Calculated properties

- Hf(OEt)4 adsorbed on bare Ru(0001), molecular adsorption, coverage 0.63 nm⁻²: r2SCAN+rVV10 shortest bond from adsorbate Hf to surface Ru 2.61 Å, shortest bond from adsorbate O to surface Ru 2.13 Å, largest change in Hf-O bond length on adsorption 0.195 Å, largest change in C-O bond length on adsorption 0.025 Å, largest change in C-H bond length on adsorption 0.011 Å